Simulation summary

Crystal  Space group  Method  Result
Y2PdAuAl4  No. 38  DFT (PBEsol)  V/N 18.7 A^3/atom
BaBiSbO6  No. 149  DFT (PBEsol)  polycrystalline transverse sound velocity 2.366 km/s; Debye temperature ΘD from the average sound velocity 309.5 K